DFT results

With RPBE, we obtain for interfacial H in the Mo(110)/Al₂O₃(0001) coincidence interface (alpha polymorph of Al₂O₃, Al-terminated) (1 solute per 0.77 nm², 11:4 surface unit cell match, twist angle 7.1°, Al₂O₃ strain 2.4% and -3.9%) (remark: not checked against measurements; an idealized interface, with no sites tried inside the Al2O3; the cell's two interfaces act on each other across the thin layer) a solute trapping energy at the most stable trap site relative to an interstitial site in bulk Mo, negative if trapped of -1.14 eV.

With hybrid DFT (HSE06), we obtain for substitutional Si at the C site near the interface between SiO₂ and the polar faces of 4H-SiC (3.0 Å into 4H-SiC from interface 2 (C face, (000-1), 4H-SiC/SiO₂), site bonded to 4 Si) (remark: one site in one model; a metastable level; this method missed its lab check) a -1/-2 trap level above the valence band edge of 4H-SiC of 3.01 eV, an E_CBM − ε(-1/-2) in 4H-SiC of 0.12 eV, a defect level (-1/-2) above E_V of a-SiO₂ of 5.41 eV and an E_CBM(a-SiO₂) − ε(-1/-2) of 2.07 eV.

Calculations on the gas-phase reaction RhCl2 → RhCl + Cl with r2SCAN-D4//PBE0-D3(BJ) (remark: not checked against measurements; spin-orbit coupling is treated only roughly) yield a DH_298 (bond dissociation enthalpy) of 339.3 kJ mol⁻¹.

With DFT-PBEsol, we obtain for the band of the Si-O stretch of O bonded to Hf and Si (mixed with the Si-O stretch of OH bonded to Si; motion of the slab's own bonds; one mode per cell) at the reacting site before the step O-H* + O-Hf(C5H5)(NMe2)2* → (O)2Hf(C5H5)(NMe2)* + HNMe2 (earlier: HfCp(NMe2)3 binds at O-H and loses NMe2 as HNMe2) on amorphous SiO₂ slab bearing 4.1 OH per square nanometer of surface (A_cell = 1.5 nm²) (remark: one small patch, and a learned potential made the glass) an average length of the bonds undergoing the stretching vibration of 1.626 Å.

With DFT (r2SCAN), we obtain for the 12 non-hydroxyl O atoms (those within 4 Å of the defect) at interstitial H (charge -1; as a hydroxyl; nearest metals Ga at 2.4 Å, Zn at 2.5 Å, Zn at 2.5 Å, Zn at 2.6 Å and Zn at 3.0 Å) in amorphous Ga-Zn mixed oxide with a molar Ga-to-Zn ratio of 1:5 (remark: not checked against measurements; a learned potential made the glass; it may ionize in a larger cell; metals trap two of the electrons, and in HSE06 such forms are almost never as stable as charge +1; includes a lasting rearrangement of the glass; without the cell's charged background, about 0.2 eV higher per unit of positive charge) an average initial-state O 1s core-level binding energy shift relative to the same atoms in the defect-free structure of -0.01 eV.

Calculations on HfO₂ with the monoclinic P21/c structure, Yb acceptors on 6.25% of the cation sublattice, O-site vacancies (1.56%) providing charge compensation (stress-free, Hf₃₀Yb₂O₆₃ SQS supercell, one configuration) with DFT (LDA) (remark: not checked against measurements) yield a ΔE relative to the polar Pca2_1 phase of -42.1 meV per formula unit.

With optB88-vdW//rev-vdW-DF2, we obtain for adsorbed MoO(C₂H₅)F₃ on Mo(110) (remark: the same calculation in rev-vdW-DF2 missed its lab check; some starts fell apart, so it may be short-lived) a formation energy w.r.t. Mo(s) + CH₄(g) + HF(g) + H₂O(g) + H₂(g) of -3.53 eV.

Calculations on the gas-phase reaction PH2(NEtMe) → PH3 + MeN=CHMe with PBE0-D3(BJ) (remark: not checked against measurements) yield a H_TS − H_reactants at 298 K, single step of 319.6 kJ mol⁻¹ and a Δ‡S (one step, 298 K, 1 bar) of -4 J/(mol K).

Calculations on interstitial N in diamond cubic Si (space group Fd-3m) (neutral, 1 unpaired electron) with r2SCAN + T-matrix (remark: not checked against measurements; leaves out scattering by the defect's spin or reorientation) yield a phonon frequency at the scattering resonance of 3.4 THz.

With r2SCAN+rVV10 on rescaled PBEsol geometries, we obtain for the (111) surface of NiSi2 (fluorite structure, unreconstructed, terrace ending in a whole Si-Ni-Si layer) (remark: not checked against measurements) an E_vac − E_F of 4.68 eV.

Calculations on (cyclopentadienyl)tris(dimethylamido)hafnium adsorbed on a full inhibitor layer of ethanethiol (bound by EtSH → C2H5S* + ½ H2; 6.1 per nm²), less one molecule per cell, on clean Cu(111) surface (A = 1.48 nm², P = 10 Pa) with transition-state theory on optB88-vdW//r2SCAN+rVV10 (remark: not checked against measurements; with estimated vibrations) yield a log10 of the equilibrium site occupancy (fraction of sites) by the intact molecule at 250 °C, neglecting reactions of -6.6.

Calculations on the reaction Al-O + NH3 → Al-NH2 + H-O of one molecule with one Al-O bond in vitreous Al₂O₃ (one typical site with d(Al–O) = 1.82 Å, CN(attacked Al) = 5 O, CN(leaving O) = 3 Al, ∠Al–O–Al = 118° and 132° to this bond, evaluated in the reactant complex) with r2SCAN+rVV10 (remark: a learned potential made the glass; other bonds change too) yield a net charge on the attacked Al by Bader partitioning of 2.48 e, a net Bader charge on the departing O of -1.63 e, a net Bader charge on the reacting molecule's N of -1.46 e and a Bader charge q(H) of the transferred atom of 0.50 e.

With PBEsol + Boltzmann transport with a constant mean free path, we obtain for ScNiGe (space group #62) (relaxed using the r2SCAN functional, b the shortest axis and c the longest) (remark: the same calculation in r2SCAN missed its lab check; so anisotropic that a polycrystal's value can lie far from the mean) an initial slope dρ_H/dB of the ordinary Hall resistivity for B ∥ a at 295 K (negative if electron-like) of 3.59 ×10⁻¹⁰ m³/C, a 295 K ordinary Hall coeff. (low field, B along b, − for electrons, + for holes) of 2.43 ×10⁻¹⁰ m³/C, a low-field ordinary Hall coefficient R_H at 295 K for B ∥ c of 2.25 ×10⁻¹⁰ m³/C and a direction-averaged ordinary low-field Hall coefficient R_H at 295 K (negative for electrons) of 2.76 ×10⁻¹⁰ m³/C.

With HSE06 ΔSCF on r2SCAN geometries, we obtain for an O atom (of a hydroxyl; neighbours Ga at 2.02 Å (which has 5 O), In at 2.28 Å (6 O), In at 2.33 Å (5 O); H at 0.983 Å; 0.98 Å from the defect) at interstitial H (charge +1; as a hydroxyl; nearest metals In at 2.5 Å, In at 2.7 Å, In at 2.7 Å, Ga at 2.7 Å and Ga at 2.8 Å) in amorphous-phase InGaZnO₄ (remark: a learned potential made the glass; without the cell's charged background, about 0.2 eV higher per unit of positive charge) an O 1s core-level binding energy shift relative to the O average in the defect-free film of 1.60 eV.

With PBE0-D3(BJ)//ωB97X-D3(BJ), we obtain for the gas-phase dissociative ionization e⁻ + SnHMe2 → SnMe2⁺ + H + 2 e⁻ (remark: not checked against measurements) a thermochemical onset at 0 K of 9.50 eV.

With r2SCAN-D4//ωB97X-D3(BJ), we obtain for the reactant complex of the gas-phase reaction Si(CH3)3(OCH3) + Si(O)(OSiH3)2 → Si(CH3)3(OSi(OCH3)(OSiH3)2) (singlet; second reactant: a molecular model of a silanone, which is an Si=O; surface modeled: silica) (remark: not checked against measurements) an enthalpy at 298 K with respect to the infinitely separated reactants of -138.8 kJ mol⁻¹.

Calculations on an O atom (bonded to 2 In and 1 Ga; 2.99 Å from the defect) at an O vacancy holding two H (charge 0; as two H on metals; the missing O was bonded to 2 Ga and 1 Zn; nearest metals Ga at 1.9 Å, Zn at 1.9 Å, Ga at 2.2 Å, Ga at 2.8 Å and In at 3.6 Å) in amorphous multicomponent oxide with In, Ga and Zn cations in a mole ratio of 2:1:1 with LAK on r2SCAN geometries (remark: such values missed their lab check; a learned potential made the glass; includes a lasting rearrangement of the glass) yield a C_Q(¹⁷O) of 4.54 MHz.

Calculations on a slab model of the monoclinic ZrO₂ (001) surface (P21/c, free-standing, 2 cation layers) (after adsorption of 2 H₂O per 27 Å² on each of the two surfaces) with PBEsol on r2SCAN+rVV10 geometries (remark: not checked against measurements; sensitive to the arrangement of H) yield a vacuum-level difference ΔE_vac between the two sides (absolute value) of 0.00 eV.

With RPBE on r2SCAN+rVV10 geometries, we obtain for one Li atom on free-standing nanoporous graphene with a H-terminated one-ring pore (6 C atoms removed, 6 rim atoms each bonded to one H) (remark: the same calculation in r2SCAN+rVV10 missed its lab check; a site away from the opening is lower) an E_ads at the most favorable site, referenced to the isolated atom, positive for binding of 0.92 eV and a most favourable site energy, adatom on the perfect sheet taken as zero of 0.11 eV.

Calculations on gaseous SnMe3(Me-amd) (name: (N,N'-dimethylacetamidinato)trimethyltin) with binary-encounter-Bethe (BEB) theory on Hartree-Fock orbitals with an ωB97M-V threshold (remark: not checked against measurements) yield a total electron-impact ionization cross section at 50 eV of 25.6 Å², a total electron-impact ionization cross section at 70 eV of 27.1 Å², a total electron-impact ionization cross section at 100 eV of 26.2 Å², a total electron-impact ionization cross section at 200 eV of 20.6 Å², a total electron-impact ionization cross section at 500 eV of 12.0 Å² and a total electron-impact ionization cross section at 1000 eV of 7.25 Å².

With r2SCAN + SOC, we obtain for Zr5Rh2In4 (space group Pbam) (r2SCAN structure, axes c < a < b) a ρλ along the a axis at constant λ of 88.2 ×10⁻¹⁶ Ω m², a b-axis ρ₀λ figure of merit in the constant-mean-free-path approximation of 183 ×10⁻¹⁶ Ω m², a ρλ along the c axis at constant λ of 14.9 ×10⁻¹⁶ Ω m² and a resistivity × mean free path (constant MFP, based on direction-averaged conductivity) of 35.8 ×10⁻¹⁶ Ω m².

With r2SCAN + Landauer transport, we obtain for the F atom occupying a grain-boundary interstice in hcp Ru, asymmetric 70° boundary, (10 -6 -4 1)/(8 -6 -2 -9) (site at rank 72 of 79 in descending stability according to a machine-learned interatomic potential, solute atoms per area 0.99 nm⁻²) (remark: this method missed its lab check on pure metals' clean boundaries; it moved off that site as it relaxed) an excess specific resistance relative to the clean boundary of 0.128 fΩ m², a resistance-area product of 0.887 fΩ m², a mean probability of electron backscattering into the (10 -6 -4 1) grain for incidence from that grain of 55.7 %, a mean probability of electron backscattering into the (8 -6 -2 -9) grain for incidence from that grain of 61.0 % and a G/A (Landauer) of 0.6575 ×10¹⁵ S/m².

With harmonic transition-state theory on optB88-vdW//rev-vdW-DF2, we obtain for CHNH₂(a) → CHNH(a) + H(a) on the Rh(111) facet (remark: the same calculation in rev-vdW-DF2 missed its lab check on barriers) a 200 °C forward rate constant, log10(k/s⁻¹) of 4.7, a 300 °C forward rate constant, log10(k/s⁻¹) of 6.2, a 400 °C forward rate constant, log10(k/s⁻¹) of 7.4 and a log10 k_b (s⁻¹ per site, unit coverages) at 300 °C of 4.5.

With rev-vdW-DF2//r2SCAN+rVV10, we obtain for a neutral Sn atom on Si's site in H-passivated Si(001)-(2×1) with +3.0% biaxial in-plane strain (lateral cell area of 2.51 nm²) (remark: r2SCAN+rVV10 missed its lab check) a segregation energy from the ninth to the top atomic layer, negative if favourable of -0.05 eV, a ΔE_seg (L9 → L2), <0 favourable of -0.20 eV, an E_seg, 9th → 3rd layer, between dimer rows (negative if favorable) of -0.32 eV, a ΔE_seg (L9 → L3, sub-dimer-row site), <0 favourable of 0.13 eV, an energy change on moving the atom from the ninth to the fourth layer, between dimer rows of -0.20 eV and a segregation energy from the ninth to the fourth atomic layer (under a dimer row), negative if favourable of 0.16 eV.